Simulation summary

When vacancy-compensated Mg-doped Pca2₁ HfO2, Mg on 3.12% of cation sites and vacancies on 1.56% of O sites ((001) film, -2% biaxial strain, Hf31MgO63 SQS cell, homogeneous polarization switching with polar and spacer layers interchanged) is calculated with LDA (remark: the same calculation in r2SCAN+rVV10 missed its lab check; real films switch at far lower fields), the intrinsic Ec from the steepest slope of the path (forward) is 15.5 MV/cm and the ideal coercive field from the steepest point of the switching energy profile, backward is 13.9 MV/cm.
When wurtzite GaN with Nd on 4.17% of the cation sites (stress-free, one quasi-random Ga46Nd2N48 cell, uniform polarization reversal through the layered hexagonal structure) is calculated with r²SCAN (remark: the same calculation in r2SCAN+rVV10 missed its lab check; real films switch at far lower fields), the intrinsic Ec from the steepest slope of the path (forward) is 37.3 MV/cm and the ideal coercive field from the steepest point of the switching energy profile, backward is 37.4 MV/cm.